Calculated properties

We ran r2SCAN+D3(BJ) on half-Heusler MgCuBi (F-43m, cubic) and found that its cell volume per atom is 20.9 Å³ per atom.

When YScSb4 (Amm2) is calculated with PET-OMat-S (machine-learned potential), the cell volume per atom is 26.0 Å³ per atom.